Simulation summary

| compound | symmetry | system | method | remark | result |
|---|---|---|---|---|---|
| AuAgAl | R3m | +3.6% shear strain between [0001] and [11-20] | PET-OMat-S (machine-learned potential) | - | energy relative to the unstrained cell 2.688 meV/atom; shear stress 1.380 GPa |
| In10SbP3As6 | P1, No. 1 | sheared by +4.5% between the [001] and [100] axes | LDA | - | energy relative to the unstrained cell 5.841 meV/atom; shear stress 1.597 GPa |
| PbNbO3 | Pm-3m | -3.6% biaxial strain in the (001) plane, other dimensions held | PET-OMAD-S (machine-learned potential) | - | energy relative to the unstrained cell 51.75 meV/atom; mean in-plane stress, positive in tension -19.73 GPa |
| W2Mo2S3Te5 | Pm, No. 6 | +1.5% strain along the [100] axis, no transverse cell relaxation | PET-MAD-S 1.6+D3(BJ) (machine-learned potential) | - | energy relative to the unstrained cell 2.211 meV/atom; uniaxial stress, positive in tension 2.038 GPa |
| 3R-MoSe2 | R3m, No. 160 | under biaxial strain of +1% in the (0001) plane, other dimensions fixed | GFN1-xTB (tight binding) | doubtful: it relaxed to a cell whose proportions differ from the given one's by over 8% | energy relative to the unstrained cell 1.996 meV/atom; mean in-plane stress, positive in tension 1.547 GPa |
| LuZr | Cm, No. 8 | -1.6% strain applied along the [010] axis | PET-OMAD-S (machine-learned potential) | - | energy relative to the unstrained cell 1.655 meV/atom; uniaxial stress, positive in tension -1.397 GPa |
| TiNbCuRuAl4 | P-4m2, No. 115 | +1.5% strain applied along the [100] axis | PET-OMAD-S (machine-learned potential) | - | energy relative to the unstrained cell 0.503 meV/atom; uniaxial stress, positive in tension 0.740 GPa |
| Cs2LiLaCl6 | P4/mmm | -3% biaxial strain in the (001) plane | GGA-PBE | - | energy relative to the unstrained cell 9.355 meV/atom; mean in-plane stress, positive in tension -1.371 GPa |
| Na2BaMgP2O8 | P-3, No. 147 | under biaxial strain of -2.25% in the (0001) plane, other dimensions fixed | PET-MAD-S 1.6 (machine-learned potential) | - | energy relative to the unstrained cell 9.708 meV/atom; mean in-plane stress, positive in tension -6.099 GPa |
| Sc3CoC4 | Immm, No. 71 | (001) in-plane biaxial strain of -2% | PET-MAD-S 1.6 (machine-learned potential) | - | energy relative to the unstrained cell 10.35 meV/atom; mean in-plane stress, positive in tension -7.750 GPa |
| galena (PbS) | Fm-3m | +2.4% uniaxial strain along [111] | SCAN | - | energy relative to the unstrained cell 2.520 meV/atom; uniaxial stress, positive in tension 1.385 GPa |
| WMoO6 | Imma, No. 74 | +1.5% strain along the [010] axis, no transverse cell relaxation | GGA-PBEsol | - | energy relative to the unstrained cell 4.411 meV/atom; uniaxial stress, positive in tension 7.373 GPa |
| alpha-quartz SiO2 | - | -3.6% strain applied along the [0001] axis | GGA-PBE | - | energy relative to the unstrained cell 5.302 meV/atom; uniaxial stress, positive in tension -3.210 GPa |
| WSe2 | - | sheet, +2% biaxial strain in its plane | PET-OMat-S (machine-learned potential) | - | energy relative to the unstrained cell 10.62 meV/atom; mean in-plane stress, positive in tension 2.598 N/m |
| Sn3Si7 | R3m, No. 160 | under biaxial strain of +1.5% in the (0001) plane, other dimensions fixed | MACE-MPA-0 (machine-learned potential) | - | energy relative to the unstrained cell 5.792 meV/atom; mean in-plane stress, positive in tension 2.429 GPa |
| GaAlNAs | P3m1 | -3% biaxial strain in the (0001) plane, other dimensions held | PET-OMAD-S (machine-learned potential) | - | energy relative to the unstrained cell 20.03 meV/atom; mean in-plane stress, positive in tension -7.258 GPa |
| Hg5SSe4 | R3m, No. 160 | +2% strain applied along the [0001] axis | GGA-PBE | - | energy relative to the unstrained cell 2.118 meV/atom; uniaxial stress, positive in tension 1.127 GPa |
| Ba2FeNbO6 | P4/mmm, No. 123 | (001) in-plane biaxial strain of +3% | CHGNet 0.3.0 (machine-learned potential) | - | energy relative to the unstrained cell 18.92 meV/atom; mean in-plane stress, positive in tension 6.923 GPa |
| FeNiB2 | Amm2, No. 38 | +2% strain along the [010] axis, no transverse cell relaxation | GGA-PBEsol | doubtful | energy relative to the unstrained cell 3.538 meV/atom |
| CuPt-ordered In2PAs | R3m | +1% uniaxial strain along [0001] | PBE+SOC | - | energy relative to the unstrained cell 0.764 meV/atom; uniaxial stress, positive in tension 0.909 GPa |
| CoPd3Cu2Sn6 | P-3m1 | -2% uniaxial strain along [0001] | r²SCAN | - | energy relative to the unstrained cell 2.432 meV/atom; uniaxial stress, positive in tension -2.466 GPa |
| In2GaSe2S | Cm | +0.8% biaxial strain in the (100) plane | PBE+D3(BJ) | - | energy relative to the unstrained cell 0.414 meV/atom; mean in-plane stress, positive in tension 0.451 GPa |
| AgCuS | Cmcm | -3.6% biaxial strain in the (010) plane, other dimensions held | PET-OMAD-S+D3(BJ) (machine-learned potential) | doubtful: it relaxed to a cell whose proportions differ from the given one's by over 8% | energy relative to the unstrained cell 19.94 meV/atom; mean in-plane stress, positive in tension -5.645 GPa |
| HfSnSi2O8 | I-4m2, No. 119 | (001) in-plane biaxial strain of -1% | GGA-PBEsol | - | energy relative to the unstrained cell 2.791 meV/atom; mean in-plane stress, positive in tension -3.879 GPa |